[HSE06 hybrid DFT] Ti6CuTe2 (space group P-62m): atomic volume = 17.4 A^3/atom
[HSE06 hybrid DFT] MgCdZn3O5 (space group R3m): calculated smallest valence-to-conduction band gap at the same k-point = 2.026 eV